DFT-r2SCAN run on MgPd5P (space group P4/mmm, tetragonal) finished: ΔEf = -0.6 eV per atom
r2SCAN+rVV10 run on C2H10N2OS3W (space group P21/c, monoclinic) finished: cohesive energy with SOC = 4.07 eV per atom
r2SCAN+rVV10 run on CaZnBr4 (space group Cmcm, orthorhombic) finished: electric field gradient (EFG) Vzz at calcium nuclei = -1.20 ×10²¹ V/m², electric field gradient asymmetry η at the calcium nucleus = 0.26, size of the Ca NMR quadrupolar coupling CQ = 1.18 MHz, highest NQR transition frequency for Ca = 0.251 MHz, electric field gradient (EFG) Vzz at zinc nuclei = -5.00 ×10²¹ V/m², electric field gradient asymmetry η at the zinc nucleus = 0.30
DFT-r2SCAN run on Zn2InSbO6 (space group R3, rhombohedral) finished: pressure coefficient of the band gap dE_g/dP = 34.7 meV/GPa, calculated band-gap deformation potential dE_g/d ln V = -6.33 eV, calculated slope of the minimum direct gap vs. ln(V/V0) = -6.37 eV, bulk modulus −V(∂P/∂V) = 182 GPa
DFT-r2SCAN run on VCo4Ge2 (space group R-3m, rhombohedral) finished: plasma frequency = 2.41 eV, rms electron group velocity at EF = 2.34 ×10⁵ m/s, ρ0λ product = 22.5 ×10⁻¹⁶ Ω m², smallest intraband plasma frequency = 2.04 eV, largest principal plasma frequency = 2.58 eV, ρλ product along the best axis = 20.1 ×10⁻¹⁶ Ω m²
r2SCAN+U shifted to the HSE06 gap run on V5W3O20 (space group P1, triclinic) finished: calculated excess of the optical onset over the energy gap = 0.21 eV, direct absorption onset at α = 10 μm⁻¹ = 2.17 eV, coefficient of direct absorption for 589 nm light = 6.2 per μm, maximum theoretical PV efficiency for a 0.5-micrometer-thick absorber (direct absorption only) = 12.0 %
DFT-r2SCAN run on Au3Zn2Al (space group Cmmm, orthorhombic) finished: maximum ρλ over the transport axes = 11.1 ×10⁻¹⁶ Ω m²
DFT-r2SCAN run on Sr5Al5Sn (space group P-6m2) finished: shear modulus μ = 24.3 GPa, E-modulus = 60.3 GPa, Poisson ratio (ν) = 0.24, density = 3.61 g cm⁻³, bulk modulus −V(∂P/∂V) = 38.6 GPa, AU = 0.02
DFT-HSE06 run on Rb6MoP4 (space group P63mc, hexagonal) finished: calculated band gap Eg = 1.1 eV
DFT-r2SCAN run on Ca2Cu6Ge5 (space group I4/mmm, tetragonal) finished: interband ε2 at 3 eV = 9.7, interband ε2 at 5 eV = 7.6
DFT-r2SCAN run on Ti3RhIr2Ga3 (space group P-62m) finished: interband ε2 at 0.5 eV = 12, interband ε2 at 0.75 eV = 18, interband ε2 at 1 eV = 19, interband ε2 at 1.25 eV = 25, interband ε2 at 1.5 eV = 25, interband ε2 at 2 eV = 33
DFT-r2SCAN run on Zr3Fe2Ir (space group P4/mmm, tetragonal) finished: density of states at the Fermi energy including spin-orbit interaction = 0.62 per eV per atom, cohesive energy with SOC = 5.75 eV per atom